Q: What does r2SCAN meta-GGA give for Zr$_8$Co$_2$Zn (No. 12)?
A: The shortest Zr–Co distance is 2.42 Å and the shortest Zr–Zn distance is 2.77 Å.

Q: What does r2SCAN meta-GGA give for La$_2$RhPt$_4$Ga$_3$ (No. 115)?
A: The shortest Pt–Ga distance is 2.49 Å, the shortest Rh–Pt distance is 2.67 Å and the shortest La–Pt distance is 3.10 Å.

Q: What does r2SCAN meta-GGA give for Ba4SnGe (C2/c)?
A: The shortest Ba–Ge distance is 3.42 Å and the shortest Ba–Sn distance is 3.62 Å.

Q: What does r2SCAN meta-GGA give for Ti$_5$IrGa$_2$ (No. 139)?
A: The shortest Ti–Ir distance is 2.70 Å, the distance between nearest titanium atoms is 2.70 Å and the shortest Ti–Ga distance is 2.72 Å.